Compound; Space group; System; Theory; Remark; Solution energy referenced to the solute's elemental chemical potential [eV]
B13C2; R-3m; isolated Te impurity; r²SCAN; "it replaces B; with a chemical potential of -0.02 eV for the replaced atom"; 2.70
BaIr2Si2; P21/c; isolated Ga impurity; r²SCAN; "it replaces Si; with a chemical potential of -1.85 eV for the replaced atom"; -1.08
Ti3AlC4; Pm-3m; isolated Si impurity; r²SCAN; "it replaces Al; with a chemical potential of -0.39 eV for the replaced atom"; -0.10
Cr2B; I4/mcm; dilute Mn solute; r²SCAN; "it replaces Cr; with a chemical potential of 0.0 eV for the replaced atom"; -0.03